Within PET-OMat-S (machine-learned potential), Ti substituting for La in 2H-LaBr2 [P63/mmc] (1 in 8) (remark: doubtful: it includes the strain energy of another functional's geometry) is found to have an energy of substitution of 2.49 eV.